DFT results

HSE06-D3(BJ)//r2SCAN+rVV10 predicts that the reaction [C4H12NSi]* + Ru(tmm)(CO)3 → [C4H12NSi]Ru(tmm)(CO)2* + CO (Ru(tmm)(CO)3 = tricarbonyl(trimethylenemethane)ruthenium) at a full inhibitor layer of bis(dimethylamino)dimethylsilane (bound by SiMe2(NMe2)2 + H* → SiC4H12N* + C2H7N; 0.7 per nm²) on methyl-functionalized amorphous SiO2 (model of SiOCH) with 2.8 Si-CH3/nm² and 1.4 OH/nm² (surface cell area 1.45 nm²) (remark: not checked against measurements; an unconfirmed saddle; one patch of a glass that a learned potential made; the slab may have a lower form) has an energy of the transition state with respect to the separated reactants of 1.42 eV and an energy barrier with respect to the adsorbed state of 2.09 eV.